Simulation summary

When LaYO3 (P3m1) (ε_[0001] = +1.5%, uniaxial) is calculated with SCAN, the electron effective mass is 1.01 m₀.
We ran PBEsol on YScAlN3 (Imm2) (remark: doubtful) and found that its electron effective mass is 0.28 m₀.